Calculated properties

scalar-relativistic r2SCAN run on neutral Be atom interacting with a neutral B atom in vacuum, lowest state found, E(AB) − E(A) − E(B) (remark: not checked against measurements) finished: interatomic potential at 0.25 Å = 383.4 eV, interatomic potential at 0.3 Å = 261.0 eV, interatomic potential at 0.35 Å = 183.0 eV, interatomic potential at 0.4 Å = 132.0 eV, interatomic potential at 0.45 Å = 97.95 eV, interatomic potential at 0.5 Å = 74.69 eV
scalar-relativistic ωB97M-V run on an isolated pair of neutral S and Re atoms, lowest electronic state found, relative to the separate atoms (remark: not checked against measurements) finished: interatomic potential at 0.6 Å = 909.9 eV, interatomic potential at 0.7 Å = 537.4 eV, interatomic potential at 0.8 Å = 328.5 eV, interatomic potential at 0.9 Å = 202.2 eV